DFT results

KNaZnSe2 [C2/c], (001) surface, 5.4 Å film
functional: HSE12s
electron affinity (EA): 2.3 eV

Mo2RuNi [I4/mmm], (100) surface, 3.8 Å film
functional: DFT-LDA
workfunction: 4.2 eV

Mo₃Hf₂Si₄(010) surface [P2₁/c], 10.0 Å thick film
functional: r²SCAN
workfunction: 3.8 eV

RhFeSrP₂ [I4̄m2]
functional: r²SCAN
atomic volume: 18 A^3/atom